First-principles data

crystal  space group  theory  volume [Å³ per atom]
orthorhombic NaPaNpSe$_4$  Imma, no. 74  r2SCAN+rVV10  32